Calculated properties

Within RPBE ΔSCF on r2SCAN+rVV10 geometries, a surface Co atom (bonded to H and 9 Co; level with the adsorbate-free surface's top heavy atom; one of 4 alike) beside the adsorbed product of the step H2 → H* + H* (H2 dissociates at a bond to H) on adsorbate-free Co(0001) (coverage 1.19 per nm²) (remark: the product may have lower forms; about the mean of a spin-split line) is found to have a ΔBE(Co 2p3/2) vs. the substrate peak of -0.14 eV.
Within RPBE ΔSCF on r2SCAN+rVV10 geometries, a surface Co atom (bonded to 7 Si, and to Cl of the adsorbate; 0.5 Å below the adsorbate-free surface's top heavy atom) beside reacted GaCl3 (split into Cl2Ga (on Co and Si) and Cl (on Co and Si)) on clean CoSi2(111) surface with Si–Co–Si trilayer termination (coverage 0.91 per nm²) (remark: its lab check passed, but had no case like this; other products may be lower) is found to have a ΔBE(Co 2p3/2) vs. the substrate peak of -0.24 eV.
A Co atom (in C3HCoNO4; bonded to 3 C and N, and to Si of the surface) of reacted Co(CO)3(NO) (turned into C3HCoNO4 (with H from the slab, on Si)) on OH- and H-passivated Si(100)-2×1 (one of each per dimer, OH lining one side of the row and H the other) (coverage 0.85 per nm²) was studied in PBEsol ΔSCF on r2SCAN+rVV10 geometries (remark: not checked against measurements; the surface is metastable, as it has a lower form; other products may be lower; less sure for a transition metal in a compound), where its ΔE_b(Co 2p3/2) relative to the Co site with bonds to N and 3 C in an isolated Co(CO)3(NO) molecule equals -3.07 eV.
Within r2SCAN ΔSCF on r2SCAN+rVV10 geometries, a Co atom (in C2CoO2; bonded to 2 C, and to 2 O of the surface) of the adsorbed product of the step O-H* + CoCp(CO)2 → O-Co(CO)2* + CpH on hydroxylated α-Al2O3(0001), with 15.3 bridging OH per nm² (coverage 0.73 per nm²) (remark: not checked against measurements; the product may have lower forms; less sure, as electrons probably drifted into a level that the hole pulls down; less sure for a transition metal in a compound) is found to have a shift in Co 2p3/2 binding energy relative to 7-fold C-coordinated Co in gaseous dicarbonyl(cyclopentadienyl)cobalt of -1.57 eV and a final-state (screening) part of the Co 2p3/2 shift (relative to Co bonded to 7 C in gaseous CoCp(CO)2) of -0.76 eV.
Within RPBE ΔSCF on r2SCAN+rVV10 geometries, a Co atom (in C6H5CoO; bonded to 6 C, and to Ti of the surface) of the adsorbed product of the step CoCp(CO)2 → Co(C5H5)(CO)* + CO* on bare TiN(100) surface (coverage 0.86 per nm²) (remark: not checked against measurements; the product may have lower forms; less sure for a transition metal in a compound) is found to have a core-level Co 2p3/2 binding-energy shift (relative to Co bonded to 7 C in gaseous CoCp(CO)2, after adding the adsorbate-free surface's work function) of -4.96 eV.